Q: What does DFT-PBEsol give for AlGa₂MgZn₄ in C2/m, #12 (SL with (m, n) = (2, 2))?
A: The electronic density of states near the Fermi level (within about 0.4 eV) is 0.310 states/eV per atom.